First-principles data

kyanite (Al2SiO5) | DFT-r2SCAN | density 3.67 g/cm³ | energy above competing phases -6 meV/atom | cohesive energy 6.46 eV/atom; vs expt.: density = 3.6 g/cm³ (kyanite, specific gravity)
monoclinic Cu2CdSiSe2S2 (C2) | DFT-r2SCAN | density 4.92 g/cm³ | energy above competing phases 12 meV/atom | cohesive energy 3.61 eV/atom
tetragonal KLiHgTe2 (I-4m2) | r2SCAN+rVV10 | density 5.48 g/cm³ | energy above competing phases -17 meV/atom | cohesive energy 2.51 eV/atom
orthorhombic Fe5Ga3 (Cmmm) | DFT-r2SCAN | density 7.98 g/cm³ | energy above competing phases 28 meV/atom | cohesive energy 4.07 eV/atom | states at Fermi level 0.36 per eV per atom